Calculated properties

WNb (R-3m, No. 166)
functional: MACE-MPA-0 (machine-learned potential)
enthalpy of formation: 0.35 eV/atom

Si-I
functional: PET-MAD-S 1.6 (machine-learned potential)
compression modulus: 87 GPa
observed: bulk modulus = 97.9 GPa (298 K, adiabatic, Voigt-Reuss-Hill average)

SnCa3Se4 (Pmmm, No. 47)
functional: PBEsol
vt (polycrystal): 2.646 km s⁻¹
elastic-constant Debye temperature TD: 296.0 K

CoAl2 (Cmmm)
functional: PBE
elastic-constant Debye temperature TD: 515.5 K

Ni4Ti4GeSi3 (Pm, No. 6), +6.75% shear, axes [010] and [001]
functional: r2SCAN
D(E) averaged from about 0.4 eV below to about 0.4 eV above EF: 0.483 states/eV per atom
strain energy: 21.86 meV atom⁻¹
σ_shear: 7.875 GPa

Hf2N2O (C2/c, No. 15), -3% equibiaxial strain in (001)
functional: rSCAN
theoretical band-gap energy: 2.51 eV

Ta2NbC3 (C2/m), C2/m order
functional: PBE
enthalpy of formation: -0.65 eV/atom

Li3PS2Se2 (Fmm2, No. 42)
functional: PBE
static dielectric constant: 10.4

CuAg6Co5 (P3m1, No. 156)
functional: MACE-MPA-0 (machine-learned potential)
volume per atom: 14.8 A^3/atom

TiRh3 (Pm-3m)
functional: rSCAN
remark: doubtful
average band velocity magnitude at EF: 4.219 10⁵ m/s

SnGe2O6 (C2, No. 5)
functional: rigid-ion Morse (force field)
volume per atom: 18.1 A^3/atom

Al3Ga4P7 (R3m, No. 160)
functional: GFN1-xTB (tight binding)
volume per atom: 22.0 A^3/atom

Si2GeO6 (C2, No. 5)
functional: PBE
remark: doubtful
hole conductivity effective mass (directional harmonic mean): 3.571 m_0

W3Mo3Co7 (R3m), on the lattice of Nb3Mo3Co7
functional: BLYP
theoretical band-gap energy: 0.00 eV

In2PAs (Pca21)
functional: PBE
length of lattice vector a: 7.421 Å
lattice constant b: 7.430 Å
c-axis length: 7.409 Å
ρ_calc: 5.455 g/cc
average nearest-neighbour interatomic distance: 2.597 Å
minimum distance from In to any other atom: 2.561 Å

ZrTiBa2O6 (P4/mmm, No. 123), uniaxially strained by -2% along [100]
functional: LAK
conduction-band effective mass: 0.67 m_0